DFT (PBE) gives TaNb2TiC4 in P2/m (biaxially strained by +1.6% in the (010) plane) an atomic volume of 11 Å3/atom. MACE-MPA-0 (machine-learned potential) predicts that Hf2ZrCr2N5 in R3m has a compression modulus of 227 GPa. r2SCAN meta-GGA predicts that Tl2ScP2As in P-6m2 has a mean density of states in a window of roughly ±0.2 eV centred on EF of 0.219 states/eV per atom. Tersoff (force field) gives SiGe in Pmma (+3.6% [001] uniaxial strain, lateral dimensions fixed) an E_strain of 11.56 meV per atom and a stress along the uniaxial loading direction (positive for tension) of 4.743 GPa.